DFT results

When SiS2 in P21/c is calculated with r2SCAN+rVV10, the Bader partial charge averaged over Si sites is 2.70 e and the Bader partial charge averaged over S sites is -1.35 e.

We ran r2SCAN on PdMo2Hf3 in Cmmm and found that its Bader partial charge averaged over Hf sites is 1.22 e, its Bader partial charge averaged over Mo sites is -1.08 e and its Bader partial charge averaged over Pd sites is -1.52 e.

When ZnSO4 in I-4 is calculated with r2SCAN, the Bader partial charge averaged over Zn sites is 1.45 e, the Bader partial charge averaged over S sites is 4.10 e and the Bader partial charge averaged over O sites is -1.39 e.

We ran r2SCAN on Ba3Al2P4O16 in P-1 and found that its Bader partial charge averaged over Ba sites is 1.70 e, its Bader partial charge averaged over Al sites is 2.61 e, its Bader partial charge averaged over P sites is 3.88 e and its Bader partial charge averaged over O sites is -1.61 e.

We ran r2SCAN on V2MnNa2S6 in C2/m and found that its Bader partial charge averaged over Na sites is 0.86 e, its Bader partial charge averaged over Mn sites is 1.36 e, its Bader partial charge averaged over V sites is 1.55 e and its Bader partial charge averaged over S sites is -1.03 e.

We ran r2SCAN+rVV10 on C12H9Br2IN2Zn in P-1 and found that its Bader partial charge averaged over N sites is -1.35 e, its Bader partial charge averaged over H sites is 0.10 e, its Bader partial charge averaged over Zn sites is 1.10 e, its Bader partial charge averaged over C sites is 0.15 e, its Bader partial charge averaged over I sites is 0.14 e and its Bader partial charge averaged over Br sites is -0.61 e.

When C4H5AgN4S2 in P-1 is calculated with r2SCAN+rVV10, the Bader partial charge averaged over Ag sites is 0.50 e, the Bader partial charge averaged over C sites is 0.69 e, the Bader partial charge averaged over N sites is -1.09 e, the Bader partial charge averaged over H sites is 0.18 e and the Bader partial charge averaged over S sites is 0.10 e.

When C3H5KN2O5 in Pnnm is calculated with r2SCAN+rVV10, the Bader partial charge averaged over K sites is 0.89 e, the Bader partial charge averaged over C sites is 1.78 e, the Bader partial charge averaged over O sites is -1.27 e, the Bader partial charge averaged over N sites is -1.33 e and the Bader partial charge averaged over H sites is 0.56 e.

When K2AgCu2Cl6 in C2/m is calculated with r2SCAN+U+rVV10, the Bader partial charge averaged over K sites is 0.88 e, the Bader partial charge averaged over Ag sites is 0.75 e, the Bader partial charge averaged over Cu sites is 0.64 e and the Bader partial charge averaged over Cl sites is -0.63 e.

When SnO2 in I4/m is calculated with r2SCAN, the Bader partial charge averaged over Sn sites is 2.58 e and the Bader partial charge averaged over O sites is -1.29 e.

We ran r2SCAN on BiZr2Sc in Cmcm and found that its Bader partial charge averaged over Sc sites is 1.39 e, its Bader partial charge averaged over Zr sites is 0.24 e and its Bader partial charge averaged over Bi sites is -1.87 e.

When Au2CaCl8 in C2/c is calculated with r2SCAN+rVV10, the Bader partial charge averaged over Ca sites is 1.60 e, the Bader partial charge averaged over Au sites is 0.84 e and the Bader partial charge averaged over Cl sites is -0.41 e.

We ran r2SCAN on Ni5HfSi in P4/mmm and found that its Bader partial charge averaged over Hf sites is 1.60 e, its Bader partial charge averaged over Ni sites is -0.43 e and its Bader partial charge averaged over Si sites is 0.57 e.

We ran r2SCAN on AlPtZr2 in Amm2 and found that its Bader partial charge averaged over Zr sites is 1.42 e, its Bader partial charge averaged over Pt sites is -2.66 e and its Bader partial charge averaged over Al sites is -0.18 e.

When AlRbO2 in Fd-3m is calculated with r2SCAN, the Bader partial charge averaged over Rb sites is 0.86 e, the Bader partial charge averaged over Al sites is 2.57 e and the Bader partial charge averaged over O sites is -1.71 e.

We ran r2SCAN on MoTa5 in C2/m and found that its Bader partial charge averaged over Ta sites is 0.12 e and its Bader partial charge averaged over Mo sites is -0.62 e.

We ran r2SCAN+rVV10 on RhBa5Sb2 in Pbam and found that its Bader partial charge averaged over Ba sites is 1.12 e, its Bader partial charge averaged over Rh sites is -1.88 e and its Bader partial charge averaged over Sb sites is -1.86 e.

When GaIn2AuBa in I4mm is calculated with r2SCAN, the Bader partial charge averaged over Ba sites is 1.28 e, the Bader partial charge averaged over Au sites is -1.13 e, the Bader partial charge averaged over In sites is 0.09 e and the Bader partial charge averaged over Ga sites is -0.33 e.

We ran r2SCAN on Zn2AuZr in F-43m and found that its Bader partial charge averaged over Zr sites is 1.59 e, its Bader partial charge averaged over Au sites is -1.40 e and its Bader partial charge averaged over Zn sites is -0.09 e.

We ran r2SCAN+U on Co2K6O5 in P42/mnm and found that its Bader partial charge averaged over K sites is 0.80 e, its Bader partial charge averaged over Co sites is 1.01 e and its Bader partial charge averaged over O sites is -1.37 e.

When Ca6AuIn3 in P21/m is calculated with r2SCAN, the Bader partial charge averaged over Ca sites is 1.27 e, the Bader partial charge averaged over Au sites is -2.26 e and the Bader partial charge averaged over In sites is -1.79 e.

We ran r2SCAN on Ag6InSb in Pmm2 and found that its Bader partial charge averaged over Ag sites is -0.06 e, its Bader partial charge averaged over In sites is 0.39 e and its Bader partial charge averaged over Sb sites is -0.01 e.

When BaRh2B2 in Fddd is calculated with r2SCAN, the Bader partial charge averaged over Ba sites is 1.29 e, the Bader partial charge averaged over Rh sites is -0.49 e and the Bader partial charge averaged over B sites is -0.15 e.

When C12H40As2Mn3N8S8 in P-1 is calculated with r2SCAN+rVV10, the Bader partial charge averaged over N sites is -1.18 e, the Bader partial charge averaged over H sites is 0.17 e, the Bader partial charge averaged over Mn sites is 1.37 e, the Bader partial charge averaged over C sites is 0.22 e, the Bader partial charge averaged over As sites is 1.20 e and the Bader partial charge averaged over S sites is -0.83 e.